First-principles data

formula & symmetry & case & functional & remark & result \\
\hline
SiOCN glass (H atomic fraction 11%, model stoichiometry Si$_{40}$O$_{40}$N$_{18}$C$_{10}$H$_{14}$) & - & reaction Si-O + H2S → Si-SH + H-O of one molecule with one Si-O bond, at one 1.68 Å bond picked for a low product, with the attacked Si bonded to 2 O, 1 N and 1 C, and the leaving O to 2 Si at an angle of 153° to the bond & PBE0-D3(BJ) on r²SCAN+rVV10 geometries & barely checked against measurements; the glass is a bond-switching model; probably about 0.2 eV too low, to judge by coupled cluster on molecules & E$_{TS}$ (vs. free gas + empty glass) 1.37 eV; activation barrier ΔE‡ referenced to the molecule's most stable precursor state at the bond 2.03 eV \\
SiO$_2$ film on Si$_3$N$_4$ & - & Si atom (bonded to 3 N at 1.79 to 2.07 Å; 3.5 Å from the defect's centre; 6.2 Å into the amorphous Si3N4 from the other interface) at an N vacancy (charge -3; 4.6 Å into the amorphous Si3N4 from the interface) in a stack & r²SCAN ΔSCF on HSE06 geometries & atoms' shifts narrowly missed their lab check; one small model of the interface; atoms move off their sites; the frozen core made Si's shifts 12% too large in test molecules; not converged with the cell's size & defect-induced shift in the Si 2p binding energy of the same atom -3.28 eV \\
Al(CH3)2 adsorbed on Al-terminated RuAl(100) precovered with 14.9 Al per nm² & - & 1.07 nm² cell & optB88-vdW//rev-vdW-DF2 & the same calculation in rev-vdW-DF2 missed its lab check on clean surfaces; the layer is metastable & formation energy w.r.t. Al(s) + CH$_4$(g) + H$_2$(g) 0.40 eV; change in adsorption energy relative to the clean surface (positive = weaker binding) -0.29 eV \\
CuAu-type In$_{0.5}$Ga$_{0.5}$As & - & Si replacing In complexed with an In vacancy ($\mathrm{Si_{In}}$–$\mathrm{V_{In}}$), In and Ga in alternate (001) planes (the real alloy is mostly random), charge -1, Cs symmetry, local vibrational mode: the 2nd highest of 3 & r2SCAN & a nearby empty level may soften the modes too much & ω$_{harm}$ 339 cm^-1; harmonic mode frequency ω (64-site supercell, Brillouin zone sampled at one point) 342 cm^-1; harmonic frequency with the defect's ²⁸Si replaced by ³⁰Si 330 cm^-1 \\
In on Al's site near the interface of amorphous Al2O3 on amorphous InGa3Zn2O8 & - & 0.0 Å into the amorphous InGa3Zn2O8 from interface 2, at a site bonded to 4 O & HSE06 & one site in one model; a metastable level; this method missed its lab check; includes rebonding & vertical transition level relative to the a-InGa$_3$Zn$_2$O$_8$ valence band maximum, q = +1 → 0 2.87 eV; structural relaxation energy after vertical charging, q = +1 to q = 0 1.82 eV; ΔQ (+1/0) 4.6 amu^½ Å \\
gas-phase ligand-exchange reaction AlH$_2$(CH$_3$) + SiH$_4$ → AlH$_3$ + SiH$_3$CH$_3$ & - & - & PBE0-D3(BJ)//ωB97X-D3(BJ) & not checked against measurements & activation enthalpy at 298 K relative to the separated reactants on the singlet surface 75.1 kJ mol⁻¹ \\
($\bar{1}$11) face of monoclinic-phase ZrO$_2$ hydroxylated to 2.3 terminal and 2.3 bridging OH nm⁻² with 2.3 coadsorbed H$_2$O nm⁻² & - & Ga atom (in C2H6Ga; bonded to 2 C, and to 2 O of the surface) of the adsorbed product of the step O-H* + GaMe3 → O-GaMe2* + CH4, adsorbed at a surface density of 0.75 × 10¹⁴ per cm² & r²SCAN ΔSCF on r²SCAN+rVV10 geometries & its lab check passed, but had no case like this; its calibration, in a metal, may not carry over; the product may have lower forms & Ga 2p3/2 BE (vs. E$_{vac}$ of the adsorbate-free surface, one-point calibration to experiment) 1121.70 eV \\
the aqueous conversion of [Cd(C2HO4)(H2O)5]⁺ (octahedral, singlet, ligand bound by 1 carboxyl O, protonated at carboxyl O) to [Cd(C2HO4)(H2O)4]⁺ (octahedral, singlet, ligand bound by 2 carboxyl O, protonated at carboxyl O) & - & balanced by liquid water; ligand, in any protonation state: oxalate & PBE0-D3(BJ)/SMD//B3LYP-D4 with no outer waters & not checked against measurements & ΔG°(25 °C) -2.5 kJ mol⁻¹ \\
c-boron nitride & - & C replacing B complexed with C replacing N ($\mathrm{C_{B}}$–$\mathrm{C_{N}}$), charge 0, atom: C with 1 C at 1.50 Å and 3 B at 1.58 Å, part of the defect & HSE06 ΔSCF on r²SCAN geometries & such values missed their lab check & C 1s binding energy minus that of carbon substituting for nitrogen in charge state -1 2.11 eV \\
tetragonal SrTiO$_3$(001) with SrO termination, initially bare, after exchange of 0.8 O/nm², each for 2 Cl & - & 1.21 nm² slab cell & r²SCAN+rVV10 & - & broken backbonds per supercell 0 \\
TaF5 adsorbed on Al-terminated Al3Ta(110) precovered with 17.2 H per nm² & - & 1.4 nm² cell & r²SCAN+rVV10//rev-vdW-DF2 & the same calculation in rev-vdW-DF2 missed its lab check on clean surfaces; the surface itself rearranges; the search may have missed a lower arrangement of the layer; may include a further rebuilding of the surface; it binds differently on the clean surface & change in adsorption energy relative to the clean surface (positive = weaker binding) 0.87 eV \\
osmium (Os) & No. 194 & free-standing (0001) nanofilm (thickness 1.08 nm), thickness: 5 atomic layers, top-side adsorbate: ordered H at 7.7 atoms/nm², temperature: 300 K, transport direction: [1$\bar{1}$00] & PBEsol + non-self-consistent spin-orbit coupling on rescaled r²SCAN geometries & not checked against measurements & conductance per unit width in the ballistic limit 18.9 G₀/nm; ballistic conductance normalised to cross-sectional area 1.36 ×10¹⁵ S/m²; ballistic conductance per unit area normalised by its bulk value 1.25; fraction of bulk conductivity at the same constant scattering time 0.862; ballistic conductance normalised by that of the bare film for the same transport direction 0.903 \\
bare WC(0001), ending in W & - & ordered monolayer of the amine C10H6F17N (R-NH2 → RNH2*, R = 1H,1H,2H,2H-perfluorodecyl), 3.42 molecules per nm², 1 per cell & optB88-vdW on rev-vdW-DF2 geometries & this kind of calculation missed its lab check; such changes were mostly too negative; noisy by about 0.05 eV & WF shift vs. uncoated substrate -1.33 eV \\
gaseous CF2Cl & - & name: chlorodifluoromethyl radical & binary-encounter-Bethe (BEB) theory on G0W0 levels//ωB97X-D3(BJ) & not checked against measurements & total electron-impact ionization cross section at 12 eV 0.0759 Å²; total electron-impact ionization cross section at 15 eV 0.442 Å²; total electron-impact ionization cross section at 20 eV 1.54 Å²; total electron-impact ionization cross section at 30 eV 3.73 Å²; total electron-impact ionization cross section at 50 eV 5.98 Å²; total electron-impact ionization cross section at 70 eV 6.76 Å² \\
amorphous oxide of In and Ga in the atomic ratio 1:5 & - & O atom (bonded to 3 Ga; 2.45 Å from the defect) at an O vacancy holding one H (charge -1; as H on metal; the missing O was bonded to 4 Ga; nearest metals Ga at 1.4 Å, Ga at 1.8 Å, Ga at 2.3 Å, Ga at 2.5 Å and Ga at 3.3 Å) & HSE06 on r²SCAN geometries & such values missed their lab check; a learned potential made the glass; it may ionize in a larger cell; metals trap two of the electrons, and in HSE06 such forms are almost never as stable as charge +1 & ¹⁷O C_Q 5.47 MHz \\
amorphous In-Ga-Zn-O (In:Ga:Zn = 3:2:1) & - & In atom (bonded to 6 O; 3.81 Å from the defect) at an O vacancy (charge +2; the missing O was bonded to 4 In; nearest metals In at 2.2 Å, In at 2.4 Å, In at 2.5 Å, In at 2.5 Å and In at 3.0 Å) & LAK on r²SCAN geometries & such values missed their lab check, which had only other elements; a learned potential made the glass; the sign means little, as η is near 1 & ¹¹⁵In nuclear quadrupole coupling constant (C_Q) 125 MHz \\